With r²SCAN, we obtain for TiTaGeC (P6̄m2, No. 187) a nearest-neighbour Ti–C distance of 2.13 angstrom, a nearest-neighbour Ta–C distance of 2.19 angstrom, a nearest-neighbour Ti–Ge distance of 2.72 angstrom and a nearest-neighbour Ta–Ge distance of 2.74 angstrom. Calculations on CeAmSe₃ (Cmcm, No. 63) with r²SCAN+rVV10 yield a nearest-neighbour Ce–Se distance of 2.83 angstrom and a nearest-neighbour Am–Se distance of 2.92 angstrom. Calculations on Y₅CuZn₄ (P4/mmm, No. 123) with r²SCAN yield a nearest-neighbour Y–Cu distance of 3.03 angstrom and a nearest-neighbour Y–Zn distance of 3.07 angstrom. Calculations on Cs4InSbBr12 (P4/mmm) with r²SCAN+rVV10 yield a nearest-neighbour Sb–Br distance of 2.58 angstrom, a nearest-neighbour In–Br distance of 2.68 angstrom and a nearest-neighbour Cs–Br distance of 3.67 angstrom. With r²SCAN, we obtain for Li₂MgPd₄Si (R3̄m, No. 166) a nearest-neighbour Pd–Si distance of 2.45 angstrom, a nearest-neighbour Li–Pd distance of 2.53 angstrom and a nearest-neighbour Mg–Pd distance of 2.66 angstrom. With r²SCAN, we obtain for SrLa2Au (P4mm) a nearest-neighbour La–Au distance of 3.17 angstrom, a nearest-neighbour Sr–Au distance of 3.38 angstrom and a dNN(La–La) of 3.74 angstrom. With r²SCAN, we obtain for La₂Cu₃AuGa₄ (P4̄m2, No. 115) a nearest-neighbour Cu–Ga distance of 2.44 angstrom, a nearest-neighbour Au–Ga distance of 2.57 angstrom and a nearest-neighbour La–Ga distance of 3.27 angstrom. Calculations on Pd₃AuSn₂ (Pmc2₁, No. 26) with r²SCAN yield a nearest-neighbour Pd–Sn distance of 2.66 angstrom and a nearest-neighbour Au–Sn distance of 2.83 angstrom. Calculations on SmTl₃ (Pm3̄m, No. 221) with r²SCAN yield a nearest-neighbour Sm–Tl distance of 3.37 angstrom. With r²SCAN, we obtain for CaZnGaAl₂ (I4mm, No. 107) a nearest-neighbour Zn–Ga distance of 2.46 angstrom, a nearest-neighbour Zn–Al distance of 2.58 angstrom and a nearest-neighbour Ca–Ga distance of 3.16 angstrom. With r²SCAN, we obtain for Ti2Ga3 (Fdd2) a dNN(Ga–Ga) of 2.60 angstrom and a nearest-neighbour Ti–Ga distance of 2.64 angstrom. With r²SCAN, we obtain for ordered MnFeNiGa₀.₅Al₀.₅ (P4̄m2, No. 115) a nearest-neighbour Mn–Ni distance of 2.49 angstrom, a nearest-neighbour Ni–Al distance of 2.49 angstrom, a nearest-neighbour Fe–Ga distance of 2.50 angstrom and a nearest-neighbour Mn–Fe distance of 2.50 angstrom. With r²SCAN, we obtain for Y3MgIr8 (R3m) a dNN(Ir–Ir) of 2.63 angstrom, a nearest-neighbour Y–Ir distance of 3.03 angstrom and a nearest-neighbour Mg–Ir distance of 3.05 angstrom. Calculations on VO2 (P-1) with r²SCAN+U yield a nearest-neighbour V–O distance of 1.66 angstrom. With r²SCAN+rVV10, we obtain for C₂H₈Co₂O₈P₂ (P2₁/c, No. 14) a nearest-neighbour H–O distance of 0.98 angstrom, a nearest-neighbour H–C distance of 1.09 angstrom, a nearest-neighbour P–O distance of 1.51 angstrom and a nearest-neighbour Co–O distance of 2.04 angstrom. With r²SCAN+U, we obtain for RbLiCoO₃ (Cmcm, No. 63) a nearest-neighbour Co–O distance of 1.76 angstrom, a nearest-neighbour Li–O distance of 2.01 angstrom and a nearest-neighbour Rb–O distance of 2.72 angstrom.